At the PBEsol level, KCaScF6 [No. 174] shows a mean atomic volume of 12.1 Å³/atom.
According to HSE06, SrZrPt2 [P4/mmm] has a mean atomic volume of 21.8 Å³/atom.